Compound & Symmetry & Theory & Volume [Å³ per atom] \\
\hline
F7KPb2Rb2 & C2/m & r2SCAN & 21.4 \\